Within PET-OMat-S+D3(BJ) (machine-learned potential), cubic BAs [F$\bar{4}$3m] ((001) plane strained biaxially by +3%) is found to have an orientation-averaged phonon thermal conductivity at 300 K of 968.6 W/mK, a phonon thermal conductivity κ$_{ph}$ in the plane normal to c at 300 K of 989.0 W/mK, a c-axis lattice thermal conductivity at 300 K of 927.8 W/mK and a lattice thermal conductivity (κ$_{xx}$ + κ$_{yy}$ + κ$_{zz}$)/3 at 300 K with one isotope per element of 1089 W/mK. In the lab, BAs (zincblende, F-43m) shows a thermal conductivity of 1000 W/(m K) (single crystal, grown by chemical vapor transport). In the lab, unstrained BAs (zincblende, F-43m) shows a thermal conductivity of 1200 W/(m K) (single crystal, two-step CVT growth) and a thermal conductivity of 1300 W/(m K) (single crystal, 298 K).

Within DFT-PBEsol, LiAu3 [Pm-3m] is found to have a bulk modulus K of 130 GPa.